the gas-phase silylation Ru(dmpd)2 + SiH4 → Ru(SiH3)(dmpd) + Hdmpd (Hdmpd: 2,4-dimethyl-1,3-pentadiene, dmpd: 2,4-dimethylpentadienyl) was studied in ωB97X-D3(BJ), where its first reactant's reacting Ru–C bond length equals 2.15 angstrom, its Ru-C Mayer BO (reacting bond, reactant 1) equals 2.79, its Ru partial charge in the first reactant (Hirshfeld scheme) equals 0.38 e, its second reactant's reacting H–Si bond length equals 1.48 angstrom and its Mayer's bond order for the reacting hydrogen-silicon bond in the second-listed reactant equals 0.96.